First-principles data

HSE03 run on S6 Se1 Sn4 Te1 (R3m, no. 160) (remark: doubtful: it includes the strain energy of another functional's geometry) finished: energy of mixing ΔE_mix (reference states: Sn2S3Se and Sn2S3Te, both in space group R-3m) = 4.915 meV atom⁻¹